First-principles data

Calculations on Er-doped tetragonal (P42/nmc) ZrO$_2$ with Er on 12.5% of cation sites and compensating vacancies on 3.12% of O sites (stress-free, one quasi-random Zr28Er4O62 cell) with HSE06 on r2SCAN+rVV10 geometries (remark: not checked against measurements; 4f levels left out) yield a theoretical band gap (counting any defect levels) of 5.55 eV. With HSE06 on r2SCAN+rVV10 geometries, we obtain for the 180° domain wall on (21-30) in wurtzite MgTe (an IDB* with a kink every 2½ cells, whose step moves those kinks) (remark: not checked against measurements; small changes of the gap are unreliable) a theoretical band gap (of a single domain, on the supercell's k-mesh) of 3.32 eV, a theoretical band gap (with the walls, on the supercell's k-mesh) of 3.27 eV, a ΔE$_v$ (relative to single domain) of 0.07 eV and a ΔE$_c$ relative to a single domain of 0.02 eV. Calculations on Pca21 Al:HfO$_2$ (12.5% Al on the cation sublattice, 3.12% compensating V_O on the O sublattice, dopants filling adjacent (001) cation planes in sequence) (stress-free, Hf28Al4O62 cell) with DFT (r2SCAN) (remark: not checked against measurements) yield a theoretical band gap (counting any defect levels) of 4.44 eV. Calculations on Hf$_{0.5}$Zr$_{0.5}$O$_2$, tetragonal, S.G. P42/nmc, cation sites 3.12% Sc and 3.12% Ta (stress-free, one quasi-random Hf15Zr15ScTaO64 cell) with DFT (PBEsol) (remark: not checked against measurements) yield a theoretical band gap (counting any defect levels) of 3.94 eV. Calculations on Ta,N-codoped polar orthorhombic ZrO$_2$ (Pca2₁) with Ta on 3.12% of cation sites and N on 1.56% of anion sites (stress-free, one quasi-random Zr31TaO63N cell) with HSE06 on r2SCAN+rVV10 geometries (remark: not checked against measurements) yield a theoretical band gap (counting any defect levels) of 4.91 eV. With HSE06 on r2SCAN+rVV10 geometries, we obtain for Sc-doped wurtzite AlN with Sc on 16.7% of cation sites, confined to alternate (0001) planes (stress-free, Al40Sc8N48 cell) (remark: this method missed its lab check) a theoretical band gap (counting any defect levels) of 5.01 eV. With hybrid DFT (HSE06), we obtain for monoclinic (P21/c) Hf0.5Zr0.5O2 with Lu on 18.8% of the cation sites and compensating vacancies on 4.69% of the O sites (stress-free, one quasi-random Hf13Zr13Lu6O61 cell) (remark: not checked against measurements; the monoclinic phase is strongly distorted) a theoretical band gap (counting any defect levels) of 5.28 eV. Calculations on the P21/c monoclinic phase of Hf$_{0.25}$Zr$_{0.75}$O$_2$ with Y dopants at 12.5% of cation sites and charge-neutralizing O vacancies at 3.12% of sites (stress-free, one quasi-random Zr21Hf7Y4O62 cell) with hybrid DFT (HSE06) (remark: not checked against measurements) yield a theoretical band gap (counting any defect levels) of 5.19 eV.